First-principles data

CdSSeZn [Pmm2], neutral V$_\text{Zn}$ defect (site 3 of 3), 24-atom supercell, elemental reference states; r²SCAN; formation energy: 4.1 eV
Ta3ReSe8 [No. 44], neutral selenium vacancy (V_Se) (site 3 of 4), 24-atom cell, from the pure elements; rVV10; formation energy: 2.4 eV
Hg$_7$Se$_3$Te$_4$ [Cm], neutral V$_\text{Se}$ defect (site 1 of 3), 42-atom supercell, elemental reference states; LDA (remark: doubtful: it includes the strain energy of another functional's geometry); formation energy: 1.8 eV
Br$_3$ClOs [Cc], neutral Cl$_\text{Br}$ defect (site 2 of 3), 30-atom supercell, elemental reference states; SevenNet-l3i5 (machine-learned potential) (remark: doubtful: it includes the strain energy of another functional's geometry); formation energy: -0.3 eV
Nb$_2$Ru [I4/mmm], neutral V$_\text{Ru}$ defect, 27-site supercell, μ_Ru at the Ru-rich limit; SOGGA (remark: doubtful: it includes the strain energy of another functional's geometry); formation energy: 2.7 eV
B$_2$MnO$_6$Sr [R$\bar{3}$], neutral Mn$_\text{i}$ defect, 40-atom supercell, elemental reference states; SCAN+rVV10 (remark: doubtful: it includes the strain energy of another functional's geometry); formation energy: 1.4 eV
FeY$_4$Zn$_3$ [P4/mmm], neutral Zn$_\text{Fe}$ defect, 32-atom supercell, elemental reference states; HSE06 (remark: doubtful: it includes the strain energy of another functional's geometry); formation energy: -1.1 eV
SnGeO2 [P4/nmm], neutral Sn interstitial, 32-atom cell, from the pure elements; LDA (remark: doubtful: it includes the strain energy of another functional's geometry); formation energy: 4.1 eV
RbScTe2 [P63/mmc], neutral Sc vacancy, 32-atom cell, from the pure elements; r²SCAN; formation energy: 6.2 eV
Ge$_4$PdPt [R$\bar{3}$m], neutral Ge$_\text{Pd}$ defect, 24-atom supercell, elemental reference states; BEEF-vdW (remark: doubtful: it includes the strain energy of another functional's geometry); formation energy: 1.8 eV
Sr4Zn3Ga [Pmm2], neutral Ga vacancy, 32-atom cell, from the pure elements; MACE-MPA-0 (machine-learned potential) (remark: doubtful: it relaxed to a cell whose proportions differ from the given one's by over 8%); formation energy: 1.0 eV
La9In3N2 [P-3m1], neutral C interstitial, 28-atom cell, from the pure elements; optB88-vdW (remark: doubtful: it includes the strain energy of another functional's geometry); formation energy: -1.0 eV
Ta2WGe3Si3 [C2], neutral Si-on-Ge antisite (14-fold site), 27-atom cell, from the pure elements; GGA-PBEsol; formation energy: -0.5 eV
Pd5Zn [P-62m], neutral Pd vacancy (next to 9 Pd and 3 Zn), 36-atom cell, Pd-rich; HSE06 (remark: doubtful: it includes the strain energy of another functional's geometry); formation energy: 1.0 eV
LiVF6 [C2/m], neutral He interstitial, 32-atom cell, from the pure elements; r2SCAN+D3(BJ)-ATM; formation energy: 0.2 eV
Bi2Sb4Te9 [P3m1], neutral Te vacancy (site 3 of 9), 45-atom cell, from the pure elements; HSE06+D3(BJ) (remark: doubtful: it includes the strain energy of another functional's geometry); formation energy: 2.2 eV